With PBEsol, we obtain for NbPt (P2/m) (+2.25% shear strain between [001] and [010]) a density of states within about 0.2 eV of the Fermi level of 0.561 states/eV per atom, an energy relative to the unstrained cell of 2.489 meV/atom and a shear stress of 2.221 GPa.
With r2SCAN-L, we obtain for CuClI (P21/m) a density of states within about 0.2 eV of the Fermi level of 1.328 states/eV per atom.
Calculations on VNi$_{5}$Cu$_{2}$ (I4/mmm, tetragonal) (biaxially strained by +2.4% in the (001) plane, cell otherwise fixed) with PBEsol yield a density of states within about 0.2 eV of the Fermi level of 0.730 states/eV per atom, an energy relative to the unstrained cell of 16.40 meV/atom and a mean in-plane stress, positive in tension of 9.720 GPa.
With PBEsol, we obtain for Ru$_{8}$Si (I4/mmm, tetragonal) (uniaxial strain ∥ [110]: +2.4%) a density of states within about 0.2 eV of the Fermi level of 0.941 states/eV per atom, an energy relative to the unstrained cell of 7.643 meV/atom and a uniaxial stress, positive in tension of 7.589 GPa.